DFT results

FeK3F6 (#225) | DFT-PBEsol (remark: doubtful) | hole mass (harmonic mean over directions): 3.228 m_e